Computed values

Ba1 Cu1 Pd1 Sn2 [P4/nmm]; r2SCAN; avg. Bader charge (Ba) 1.26 e; avg. Bader charge (Pd) -0.90 e; avg. Bader charge (Cu) -0.31 e; avg. Bader charge (Sn) -0.03 e
Ga1 Ge3 Ir4 La2 [P-4m2]; r2SCAN; avg. Bader charge (La) 1.64 e; avg. Bader charge (Ir) -1.13 e; avg. Bader charge (Ga) 0.48 e; avg. Bader charge (Ge) 0.25 e
Al2 Ca5 Sn5 [C2/m]; r2SCAN; avg. Bader charge (Ca) 1.34 e; avg. Bader charge (Al) 0.57 e; avg. Bader charge (Sn) -1.56 e
SrAlH5 [Pbcm]; r2SCAN; avg. Bader charge (Sr) 1.55 e; avg. Bader charge (Al) 2.35 e; avg. Bader charge (H) -0.78 e
B1 Br3 P4 S3 [P21/m]; r²SCAN+rVV10; avg. Bader charge (B) 1.45 e; avg. Bader charge (P) 0.50 e; avg. Bader charge (S) -0.61 e; avg. Bader charge (Br) -0.54 e
Cu5 Pt6 [P-1]; r2SCAN; avg. Bader charge (Pt) -0.30 e; avg. Bader charge (Cu) 0.36 e
Ir1 Rh2 Zn9 [P-1]; r2SCAN; avg. Bader charge (Rh) -0.66 e; avg. Bader charge (Ir) -1.13 e; avg. Bader charge (Zn) 0.27 e
Cl3 Fe1 K1 [Pnma]; r²SCAN+U; avg. Bader charge (K) 0.87 e; avg. Bader charge (Fe) 1.36 e; avg. Bader charge (Cl) -0.74 e